CuRh2 [P-3m1, trigonal] / r2SCAN / electrons per atom (filled shells, Rh 4d): 8.2 / band centre from the Fermi level (filled shells, Rh 4d): -3.00 eV / electrons per atom (filled shells, Cu 3d): 9.7 / band centre from the Fermi level (filled shells, Cu 3d): -2.67 eV